- gaseous W(C6H6)(CO)3: PBE0-D3(BJ) shortest W-C distance, centre to ligand 1.972 Å, longest tungsten-carbon distance from centre to ligand 2.329 Å, IAO atomic charge at the W centre 0.37 e, net atomic charge of the central tungsten atom by Bader partitioning 1.41 e